| Compound | Symmetry | Case | Functional | Remark | Log10 of the solubility in N atoms per host atom (100 °C) | Log10 of the solubility in N atoms per host atom (400 °C) | Log10 of the solubility in N atoms per host atom (800 °C) |
|---|---|---|---|---|---|---|---|
| gold (Au) | Fm-3m | vacancy-trapped nitrogen, vacancies in equilibrium, under 1 bar of N2, if no compound forms | r2SCAN | not checked against measurements | -59.5 | -34.5 | -22.7 |